Calculated properties

Si(111) with every top Si atom bearing a single H, etch step (*Si)2Si(OH)2 + H2O(g) + NH3(g) → (*Si)Si(OH)3 + *SiH + NH3(g) (H2O breaking the Si-Si back bond, with NH3 as the proton's relay; once the site has reacted with 1 H2O), 1.15 nm² supercell | transition-state theory on RPBE//r²SCAN+rVV10 (remark: r2SCAN+rVV10 missed its lab check on barriers; a higher saddle may lie on the way) | log10 of the surface reaction rate constant in s⁻¹ at 25 °C, from the adsorbed state: -12.2 | log10 of the surface reaction rate constant in s⁻¹ at 250 °C, from the adsorbed state: -1.9 | log10 of the surface reaction rate constant in s⁻¹ at 600 °C, from the adsorbed state: 3.6
(2×1) phase of Cl-covered Ge(001), reaction Si (second layer) + Ge (top layer) → Si (top layer) + Ge (second layer) (direct exchange between the top two layers; the two bonded atoms swap places directly, with no adatom or vacancy to help), 2.56 nm² supercell | transition-state theory on r²SCAN+rVV10 (remark: not checked against measurements) | log10 k (k in s⁻¹) at 300 °C: -8.7 | log10 k (k in s⁻¹) at 400 °C: -5.4 | log10 k (k in s⁻¹) at 500 °C: -3.0
amorphous SiO2 film surface carrying 4.1 fluorine atoms per nm², etch step (*O)2SiF2 + Cl(g) → (*O)SiClF2 + *O• (Cl• breaking the Si-O back bond, from the Si side; once the site has reacted with 1 HF), initial first coordination shell of one Si: F at 1.56, 1.57 Å and O at 1.60, 1.60 Å, in-plane cell area 1.45 nm² | transition-state theory on ωB97M-V//r²SCAN+rVV10 (remark: r2SCAN+rVV10 missed its lab check on barriers; one patch of a glass that a learned potential made; one site of one small amorphous model; semilocal DFT tends to lower or remove radicals' barriers; the surface is metastable, as it has a lower form) | log10 of the surface reaction rate constant in s⁻¹ at 25 °C, from the adsorbed state: -11.4 | log10 of the surface reaction rate constant in s⁻¹ at 250 °C, from the adsorbed state: -1.4